Compound  Space group  Theory  Result
Ba$_{4}$Hf$_{3}$O$_{10}$  I4/mmm  r²SCAN  elastic stiffness C11 294 GPa; elastic stiffness C12 73.4 GPa; elastic stiffness C13 75.7 GPa; elastic stiffness C33 253 GPa; elastic stiffness C44 64.0 GPa; elastic stiffness C66 85.5 GPa
Ba$_{3}$PI$_{2}$  C2/m  r2SCAN+rVV10  occupation n_5p per Ba atom 6.0; mean energy of the filled barium 5p states measured from the Fermi level -14.77 eV; occupation n_3p per P atom 5.0; mean energy of the filled phosphorus 3p states measured from the Fermi level -2.28 eV; occupation n_5p per I atom 5.7; mean energy of the filled iodine 5p states measured from the Fermi level -5.52 eV
Mg$_{2}$BiBr  Cmcm  r2SCAN+rVV10  ΔE$_{f}$ -0.77 eV/atom
HfNi$_{4}$Cu  F$\bar{4}$3m  r²SCAN  ⟨V$_{Bader}$⟩(Hf) 12.6 Å³; ⟨V$_{Bader}$⟩(Ni) 12.0 Å³; ⟨V$_{Bader}$⟩(Cu) 12.8 Å³